an extra Sb atom in amorphous Si3N4, charge +1, Fermi level at mid-gap, mean over cells' lowest sites by DD-PBE0 on r2SCAN geometries (remark: not checked against measurements; a learned potential made the glass; the guest binds to a flaw of the glass in some cells) -> solution energy (against a free Sb atom) 0.80 eV